First-principles data

* CuBiTe₂ in R3̄m, #166, at 6 GPa: r2SCAN V/N 24.7 Å³/atom
* Mg2SiO4 in Fd-3m, -0.8% uniaxial strain along [110]: mBJ electron effective mass 0.45 m_e
* In₅BN₆ in P31m, #157: GFN1-xTB (tight binding) V/N 15.0 Å³/atom
* AgSbSSe in R3m, on the lattice of AgAuSSe: r2SCAN electronic DOS in a window of about ±0.2 eV centered on the Fermi energy 0.393 states/eV per atom, avg. Fermi velocity vF 3.717 10⁵ m/s
* TlCu₇O₄ in P2/m, #10: MACE-MPA-0+D3(BJ) (machine-learned potential) arithmetic mean of the Voigt and Reuss shear moduli 11.20 GPa, polycrystalline Young's modulus (Hill) 31.95 GPa, ν (Hill average) 0.426, polycrystalline longitudinal elastic wave velocity vl 3.533 km/s, polycrystalline shear wave velocity 1.266 km/s, Debye temperature derived from elastic moduli 177.1 K
* zinc oxide, +1.5% biaxial strain in the (0001) plane: PBE (remark: doubtful) theoretical VBM–CBM gap 0.73 eV; vs experiment: unstrained ZnO (wurtzite, P63mc): band gap 3.2 eV
* In₃AlO₆ in R3̄, #148, R3 order with 12% unlike pairs: LDA electron effective mass 0.20 m_e
* Al₄PAs₃ in Amm2, #38: PBEsol+D3 electron effective mass 0.29 m_e